Simulation summary

Eu4SSe2Te (Cmmm) by r2SCAN -> volume 29.3 A^3/atom
GeSi2 (No. 141) by PBEsol -> volume 20.8 A^3/atom